{"compound": "CaIr2O5", "space_group": "P21/m, No. 11", "method": "r2SCAN meta-GGA", "remark": "the magnetic order is undecided", "total magnetic moment per atom [μ_B/atom]": 0.0}
{"compound": "NaMgAs", "space_group": "P4/nmm, No. 129", "method": "r2SCAN meta-GGA", "density ρ [g cm⁻³]": 2.96, "decomposition energy (negative if stable) [meV/atom]": -96, "cohesive energy [eV/atom]": 2.68}
{"compound": "TaMnFe2OsGe(130)", "space_group": "Cmc21, No. 36", "method": "r2SCAN+rVV10", "work function Φ [eV]": 4.0}
{"compound": "Fe3Bi", "space_group": "P63/mmc, No. 194", "method": "r2SCAN meta-GGA", "total magnetic moment per atom [μ_B/atom]": 2.1}